Calculated properties

* Hg3Pb3SeTe2S3 in Cm, No. 8: DFT (PBEsol) CBM effective mass 0.18 m₀
* Hf5SSe8Te in Cm, No. 8: vdW-DF2 (remark: doubtful) CBM effective mass 0.48 m₀
* In3SbS6 in P2_1/m, No. 11: DFT-LDA CBM effective mass 0.42 m₀
* SrVZnF6 in P312: DFT (PBEsol) CBM effective mass 0.56 m₀
* In2K2I5Br in P1, No. 1: DFT (PBEsol) CBM effective mass 0.31 m₀
* GeI2 in R-3m, No. 166, 2D sheet, 2 layers: r²SCAN+rVV10 CBM effective mass 0.23 m₀
* Ga5PAs4 in I-4m2: r²SCAN+D3(BJ) CBM effective mass 0.07 m₀
* Cd2Mg2STe3 in Cm, No. 8: TASK CBM effective mass 0.24 m₀
* Cd4Ca3SrP6 in Cm, No. 8: r2SCAN meta-GGA CBM effective mass 0.28 m₀
* HgSn2Pb2S5 in Cm, No. 8: DFT (PBEsol) CBM effective mass 0.25 m₀
* Ga2InHg3Te3I3 in P31m, No. 157: DFT-LDA (remark: doubtful) CBM effective mass 0.11 m₀
* Ag2MgSiS4 in I-42m, No. 121: optB88-vdW CBM effective mass 0.22 m₀
* KLuO2 in P63/mmc: r2SCAN meta-GGA CBM effective mass 0.42 m₀
* LiNaKRbTe2 in Pmm2, No. 25: DFT (PBEsol) CBM effective mass 0.22 m₀
* Zn2GeTe4 in I-42m, No. 121: WC CBM effective mass 0.54 m₀
* InGa3Se4 in Cm: HISS CBM effective mass 0.16 m₀